[r²SCAN] cubic SrMoO3 (strontium molybdenum trioxide) [Pm-3m, cubic], P = 20 GPa: cell length a = 3.863 Å, theoretical density = 6.668 g/cm³, average nearest-neighbor distance = 2.092 Å, average Sr-site bond length (12 nearest neighbors) = 2.732 Å [experiment: SrMoO3 (cubic perovskite, Pm-3m) at ambient pressure: a = 3.976 Å, density 6.127 g/cm³ (theoretical density)]